Calculated properties

1. loss of one Cl atom from adsorbed SiCl2 to the surface, forming SiCl* and Cl*, on Si-terminated TiSi2 (C54) (111): harmonic transition-state theory on optB88-vdW//rev-vdW-DF2 (remark: the same calculation in rev-vdW-DF2 missed its lab check on barriers; the saddle has no imaginary mode on a rigid slab; the surface itself rearranges) log10(k1/s⁻¹), forward step, T = 200 °C 6.5, log10(k1/s⁻¹), forward step, T = 300 °C 7.5, log10(k1/s⁻¹), forward step, T = 400 °C 8.2, base-10 logarithm of the per-site reverse rate constant in s⁻¹ at 300 °C and unit coverages 9.7, base-10 logarithm of the reactive sticking coefficient at 300 °C 0.0
2. the reaction cyclo[C(CH2CH)CH(O)CHCHCHCH]* → cyclo[C(CHCH)CH(O)CHCHCHCH]* + H* on Ru(10-11): harmonic transition-state theory on r²SCAN+rVV10//rev-vdW-DF2 (remark: the same calculation in rev-vdW-DF2 missed its lab check on barriers) log10(k1/s⁻¹), forward step, T = 200 °C 10.8, log10(k1/s⁻¹), forward step, T = 300 °C 11.2, log10(k1/s⁻¹), forward step, T = 400 °C 11.5, base-10 logarithm of the per-site reverse rate constant in s⁻¹ at 300 °C and unit coverages 3.8
3. SiBr3N(CH3)2* dissociation to N(CH3)2* and SiBr3* on the silicon-terminated hexagonal MoSi2(10-11) surface: harmonic transition-state theory on rev-vdW-DF2 (remark: this method missed its lab check on barriers; a lower path, on which other bonds change too, may exist) log10(k1/s⁻¹), forward step, T = 200 °C -1.6, log10(k1/s⁻¹), forward step, T = 300 °C 1.0, log10(k1/s⁻¹), forward step, T = 400 °C 2.8, base-10 logarithm of the reactive sticking coefficient at 300 °C -11.2
4. CH2CHOH(ads) → CH2COH(ads) + H(ads) on the Rh(111) surface: harmonic transition-state theory on RPBE//rev-vdW-DF2 log10(k1/s⁻¹), forward step, T = 200 °C 10.7, log10(k1/s⁻¹), forward step, T = 300 °C 11.2, log10(k1/s⁻¹), forward step, T = 400 °C 11.6, base-10 logarithm of the per-site reverse rate constant in s⁻¹ at 300 °C and unit coverages 7.2, base-10 logarithm of the reactive sticking coefficient at 300 °C -4.5
5. reaction MoCp2* + O* → Mo(cyclo[CCHCHCHCH])(Cp)* + OH* on Mo(111): harmonic transition-state theory on RPBE//rev-vdW-DF2 log10 of the site-normalized forward rate constant in s⁻¹ at unit coverages, 200 °C 4.0, log10 of the site-normalized forward rate constant in s⁻¹ at unit coverages, 300 °C 5.6, log10 of the site-normalized forward rate constant in s⁻¹ at unit coverages, 400 °C 6.8
6. SiHCl3* → SiCl3* + H* on Ni/Si-terminated NiSi(111): harmonic transition-state theory on optB88-vdW//rev-vdW-DF2 (remark: the same calculation in rev-vdW-DF2 missed its lab check on barriers) log10(k1/s⁻¹), forward step, T = 200 °C 8.2, log10(k1/s⁻¹), forward step, T = 300 °C 8.8, log10(k1/s⁻¹), forward step, T = 400 °C 9.3, base-10 logarithm of the per-site reverse rate constant in s⁻¹ at 300 °C and unit coverages -2.1, base-10 logarithm of the reactive sticking coefficient at 300 °C -3.1
7. reaction Ir(C2H4)2(Cp)* + O* → Ir(C2H4)2* + cyclo[CH(O)CHCHCHCH]* on Ir(211): harmonic transition-state theory on RPBE//rev-vdW-DF2 (remark: only an estimate, as no saddle converged) log10 of the site-normalized forward rate constant in s⁻¹ at unit coverages, 200 °C 9.3, log10 of the site-normalized forward rate constant in s⁻¹ at unit coverages, 300 °C 10.4, log10 of the site-normalized forward rate constant in s⁻¹ at unit coverages, 400 °C 11.3, base-10 logarithm of the per-site reverse rate constant in s⁻¹ at 300 °C and unit coverages -3.7
8. CH3C(CH2)CH2(ads) → CH3C(CH)CH2(ads) + H(ads) on the W(110) surface: harmonic transition-state theory on optB88-vdW//rev-vdW-DF2 (remark: the same calculation in rev-vdW-DF2 missed its lab check on barriers) log10(k1/s⁻¹), forward step, T = 200 °C 10.2, log10(k1/s⁻¹), forward step, T = 300 °C 10.8, log10(k1/s⁻¹), forward step, T = 400 °C 11.3, base-10 logarithm of the per-site reverse rate constant in s⁻¹ at 300 °C and unit coverages 5.9
9. cyclo[CH(SiI)CHCHCHCH](a) → Cp(a) + SiI(a) step on a Mo3Si(110) slab with Si termination: harmonic transition-state theory on RPBE//rev-vdW-DF2 (remark: the barrier may be far too high, as the path may not begin at the reactant's lowest pose; no saddle was found on the path) log10(k1/s⁻¹), forward step, T = 200 °C 5.2, log10(k1/s⁻¹), forward step, T = 300 °C 6.7, log10(k1/s⁻¹), forward step, T = 400 °C 7.8, base-10 logarithm of the per-site reverse rate constant in s⁻¹ at 300 °C and unit coverages 2.8
10. the reaction CH2NH* → CH2N* + H* on Ru/Si-terminated CsCl-type RuSi(110): harmonic transition-state theory on optB88-vdW//rev-vdW-DF2 (remark: the same calculation in rev-vdW-DF2 missed its lab check on barriers) log10(k1/s⁻¹), forward step, T = 200 °C 5.3, log10(k1/s⁻¹), forward step, T = 300 °C 6.7, log10(k1/s⁻¹), forward step, T = 400 °C 7.7, base-10 logarithm of the per-site reverse rate constant in s⁻¹ at 300 °C and unit coverages 2.3, base-10 logarithm of the reactive sticking coefficient at 300 °C -1.5
11. scission of SiH2* into SiH* and H* on Si-terminated MnP-type RhSi(011) (cell axes ordered b < a < c): harmonic transition-state theory on optB88-vdW//rev-vdW-DF2 (remark: the same calculation in rev-vdW-DF2 missed its lab check on barriers; the saddle has no imaginary mode on a rigid slab) log10(k1/s⁻¹), forward step, T = 200 °C 7.4, log10(k1/s⁻¹), forward step, T = 300 °C 8.3, log10(k1/s⁻¹), forward step, T = 400 °C 9.0, base-10 logarithm of the per-site reverse rate constant in s⁻¹ at 300 °C and unit coverages 8.7
12. cleavage of nitrogen from surface-bound CHCHN, with C2H2 and N both staying adsorbed, on NiSi2(111) terminated by silicon: harmonic transition-state theory on optB88-vdW//rev-vdW-DF2 (remark: the same calculation in rev-vdW-DF2 missed its lab check on barriers; the surface itself rearranges) log10(k1/s⁻¹), forward step, T = 200 °C -6.2, log10(k1/s⁻¹), forward step, T = 300 °C -2.9, log10(k1/s⁻¹), forward step, T = 400 °C -0.5, base-10 logarithm of the per-site reverse rate constant in s⁻¹ at 300 °C and unit coverages 6.1
13. Me-amd transfer from adsorbed Al(N(CH3)2)2(Me-amd) to the Al/Sc-terminated Al3Sc(111) surface (leaving adsorbed Al(N(CH3)2)2), Me-amd: N,N'-dimethylacetamidinate: harmonic transition-state theory on RPBE//rev-vdW-DF2 log10(k1/s⁻¹), forward step, T = 200 °C 6.3, log10(k1/s⁻¹), forward step, T = 300 °C 7.3, log10(k1/s⁻¹), forward step, T = 400 °C 8.0, base-10 logarithm of the per-site reverse rate constant in s⁻¹ at 300 °C and unit coverages 6.7, base-10 logarithm of the reactive sticking coefficient at 300 °C -15.1
14. reaction CuCl* + BH2* → Cu* + BH2Cl* on Cu(111): harmonic transition-state theory on RPBE//rev-vdW-DF2 (remark: the saddle is only one stage's, and another may be higher; DFT didn't follow the whole path) log10 of the site-normalized forward rate constant in s⁻¹ at unit coverages, 200 °C 10.8, log10 of the site-normalized forward rate constant in s⁻¹ at unit coverages, 300 °C 11.1, log10 of the site-normalized forward rate constant in s⁻¹ at unit coverages, 400 °C 11.3, base-10 logarithm of the per-site reverse rate constant in s⁻¹ at 300 °C and unit coverages 11.6
15. the reaction AlH(CH3)2Cl* + Ti(CH3)Cl2* → Ti(CH3)2Cl2* + AlH(CH3)Cl* on Al-terminated γ-TiAl(110): harmonic transition-state theory on rev-vdW-DF2 (remark: this method missed its lab check on barriers; a bond is so stretched that an adsorbate may be little more than its pieces; close to its periodic image, so may depend on the cell's size; a lower path, on which other bonds change too, may exist; the barrier may be far too high, as the path may not begin at the reactant's lowest pose; only an estimate, as no saddle converged) log10 of the site-normalized forward rate constant in s⁻¹ at unit coverages, 200 °C 4.9, log10 of the site-normalized forward rate constant in s⁻¹ at unit coverages, 300 °C 6.3, log10 of the site-normalized forward rate constant in s⁻¹ at unit coverages, 400 °C 7.3
16. CH3CH* → CH2CH* + H* on Co/Si-terminated CoSi2(110): harmonic transition-state theory on optB88-vdW//rev-vdW-DF2 (remark: the same calculation in rev-vdW-DF2 missed its lab check on barriers) log10(k1/s⁻¹), forward step, T = 200 °C 7.2, log10(k1/s⁻¹), forward step, T = 300 °C 8.2, log10(k1/s⁻¹), forward step, T = 400 °C 8.8, base-10 logarithm of the per-site reverse rate constant in s⁻¹ at 300 °C and unit coverages 10.3
17. CH3CH(CH)CH3* → CH3CH(C)CH3* + H* on Al/Co-terminated CoAl(110): harmonic transition-state theory on optB88-vdW//rev-vdW-DF2 (remark: the same calculation in rev-vdW-DF2 missed its lab check on barriers) log10(k1/s⁻¹), forward step, T = 200 °C 13.0, log10(k1/s⁻¹), forward step, T = 300 °C 13.0, log10(k1/s⁻¹), forward step, T = 400 °C 13.0, base-10 logarithm of the per-site reverse rate constant in s⁻¹ at 300 °C and unit coverages 5.8
18. the reaction RuCl(CO)* → RuCl* + CO* on Al-terminated RuAl(100) precovered with 5.6 I per nm², 1.07 nm² cell: harmonic transition-state theory on r²SCAN+rVV10//rev-vdW-DF2 (remark: the same calculation in rev-vdW-DF2 missed its lab check on clean surfaces' barriers; the barrier may be too high, as the path starts above the reactants' lowest state; the saddle has no imaginary mode on a rigid slab; the surface itself rearranges) log10(k1/s⁻¹), forward step, T = 200 °C -6.7, log10(k1/s⁻¹), forward step, T = 300 °C -3.2, log10(k1/s⁻¹), forward step, T = 400 °C -0.8
19. CH3CHCH_ads → CH3CCH_ads + H_ads on aluminum-terminated theta-phase CuAl2(001): harmonic transition-state theory on r²SCAN+rVV10//rev-vdW-DF2 (remark: the same calculation in rev-vdW-DF2 missed its lab check on barriers) log10(k1/s⁻¹), forward step, T = 200 °C 2.4, log10(k1/s⁻¹), forward step, T = 300 °C 4.3, log10(k1/s⁻¹), forward step, T = 400 °C 5.7, base-10 logarithm of the per-site reverse rate constant in s⁻¹ at 300 °C and unit coverages 8.0
20. reaction Zn(dmap)* → Zn* + dmap* on Ni(111), dmap: 1-dimethylamino-2-propoxide: harmonic transition-state theory on RPBE//rev-vdW-DF2 log10(k1/s⁻¹), forward step, T = 200 °C 6.7, log10(k1/s⁻¹), forward step, T = 300 °C 7.8, log10(k1/s⁻¹), forward step, T = 400 °C 8.6, base-10 logarithm of the per-site reverse rate constant in s⁻¹ at 300 °C and unit coverages 9.9
21. decomposition of CH3* to CH2* and H* on the Sc/Si-terminated (010) surface of ScSi indexed with c < a < b: harmonic transition-state theory on r²SCAN+rVV10//rev-vdW-DF2 (remark: the same calculation in rev-vdW-DF2 missed its lab check on barriers; the program warned about an electronic state) log10(k1/s⁻¹), forward step, T = 200 °C -4.1, log10(k1/s⁻¹), forward step, T = 300 °C -1.2, log10(k1/s⁻¹), forward step, T = 400 °C 0.9, base-10 logarithm of the per-site reverse rate constant in s⁻¹ at 300 °C and unit coverages 3.7
22. Langmuir–Hinshelwood reaction PtF6* + SiH3* → PtF5* + SiH3F* on the Si termination of PtSi(011) (axis convention b < a < c): harmonic transition-state theory on RPBE//rev-vdW-DF2 (remark: no saddle, as the path falls straight to the products; further bonds break past the saddle) log10 of the site-normalized forward rate constant in s⁻¹ at unit coverages, 200 °C 4.7, log10 of the site-normalized forward rate constant in s⁻¹ at unit coverages, 300 °C 5.9, log10 of the site-normalized forward rate constant in s⁻¹ at unit coverages, 400 °C 6.8, base-10 logarithm of the per-site reverse rate constant in s⁻¹ at 300 °C and unit coverages -3.9
23. reaction Ir(EtCp)* → Ir(cyclo[C(CHCH3)CHCHCHCH])* + H* on Si-terminated IrSi(011) (axes b < a < c): harmonic transition-state theory on rev-vdW-DF2 (remark: this method missed its lab check on barriers; the barrier may be too low, as DFT didn't follow the whole path) log10(k1/s⁻¹), forward step, T = 200 °C 5.3, log10(k1/s⁻¹), forward step, T = 300 °C 6.6, log10(k1/s⁻¹), forward step, T = 400 °C 7.6, base-10 logarithm of the per-site reverse rate constant in s⁻¹ at 300 °C and unit coverages 3.8
24. Ir(C2H4)2* → Ir(C2H4)* + C2H4* on Al/Ir-terminated IrAl(110): harmonic transition-state theory on RPBE//rev-vdW-DF2 log10(k1/s⁻¹), forward step, T = 200 °C 4.6, log10(k1/s⁻¹), forward step, T = 300 °C 6.1, log10(k1/s⁻¹), forward step, T = 400 °C 7.1, base-10 logarithm of the per-site reverse rate constant in s⁻¹ at 300 °C and unit coverages 3.2
25. cyclo[C(CH2CH3)(SiH)CHCHCHCH]* → cyclo[C(CH2CH3)(Si)CHCHCHCH]* + H* on δ-Ni2Si(100) with Ni termination, lattice axes ordered b < a < c: harmonic transition-state theory on optB88-vdW//rev-vdW-DF2 (remark: the same calculation in rev-vdW-DF2 missed its lab check on barriers) log10(k1/s⁻¹), forward step, T = 200 °C 13.0, log10(k1/s⁻¹), forward step, T = 300 °C 13.1, log10(k1/s⁻¹), forward step, T = 400 °C 13.1, base-10 logarithm of the per-site reverse rate constant in s⁻¹ at 300 °C and unit coverages 11.4
26. reaction CH3C(CH2)CH2* → tmm* + H* on Si-terminated tetragonal WSi2(112), tmm: trimethylenemethane: harmonic transition-state theory on rev-vdW-DF2 (remark: this method missed its lab check on barriers) log10(k1/s⁻¹), forward step, T = 200 °C 3.3, log10(k1/s⁻¹), forward step, T = 300 °C 5.0, log10(k1/s⁻¹), forward step, T = 400 °C 6.2, base-10 logarithm of the per-site reverse rate constant in s⁻¹ at 300 °C and unit coverages 2.1
27. reaction Al(CH3)3* + TiI4* → Al(CH3)3I* + TiI3* on the Al-terminated Al3Ti(110) surface: harmonic transition-state theory on optB88-vdW//rev-vdW-DF2 (remark: the same calculation in rev-vdW-DF2 missed its lab check on barriers; close to its periodic image, so may depend on the cell's size; the path may rise further; a much lower path may exist; only an estimate, as no saddle converged) log10 of the site-normalized forward rate constant in s⁻¹ at unit coverages, 200 °C -5.1, log10 of the site-normalized forward rate constant in s⁻¹ at unit coverages, 300 °C -2.0, log10 of the site-normalized forward rate constant in s⁻¹ at unit coverages, 400 °C 0.2, base-10 logarithm of the per-site reverse rate constant in s⁻¹ at 300 °C and unit coverages -2.3
28. Hf(NH)Cl4* + H* → Hf(NH)Cl3* + HCl* step on the (100) surface of HfN with mixed Hf/N termination: harmonic transition-state theory on RPBE//rev-vdW-DF2 (remark: the program warned about an electronic state; only an estimate, as no saddle converged; a reactant or product has no intact minimum) log10 of the site-normalized forward rate constant in s⁻¹ at unit coverages, 200 °C -15.7, log10 of the site-normalized forward rate constant in s⁻¹ at unit coverages, 300 °C -10.5, log10 of the site-normalized forward rate constant in s⁻¹ at unit coverages, 400 °C -7.0
29. CH3C(NH)NH2(ads) → CH3C(N)NH2(ads) + H(ads) on the Co(0001) surface: harmonic transition-state theory on RPBE//rev-vdW-DF2 log10(k1/s⁻¹), forward step, T = 200 °C 5.0, log10(k1/s⁻¹), forward step, T = 300 °C 6.4, log10(k1/s⁻¹), forward step, T = 400 °C 7.5, base-10 logarithm of the per-site reverse rate constant in s⁻¹ at 300 °C and unit coverages -3.3, base-10 logarithm of the reactive sticking coefficient at 300 °C -11.4
30. cleavage of bromine from surface-bound TaBr4, with TaBr3 and Br both staying adsorbed, on TaSi2(10-12) terminated by silicon: harmonic transition-state theory on r²SCAN+rVV10//rev-vdW-DF2 (remark: the same calculation in rev-vdW-DF2 missed its lab check on barriers) log10(k1/s⁻¹), forward step, T = 200 °C 12.0, log10(k1/s⁻¹), forward step, T = 300 °C 12.1, log10(k1/s⁻¹), forward step, T = 400 °C 12.1
31. RhH(PF3)2* + H* → Rh(PF3)2* + H2* step on the (110) surface of RhAl with mixed Al/Rh termination: harmonic transition-state theory on RPBE//rev-vdW-DF2 (remark: a much lower path may exist; only an estimate, as no saddle converged) log10 of the site-normalized forward rate constant in s⁻¹ at unit coverages, 200 °C -5.5, log10 of the site-normalized forward rate constant in s⁻¹ at unit coverages, 300 °C -2.4, log10 of the site-normalized forward rate constant in s⁻¹ at unit coverages, 400 °C -0.2, base-10 logarithm of the per-site reverse rate constant in s⁻¹ at 300 °C and unit coverages -0.7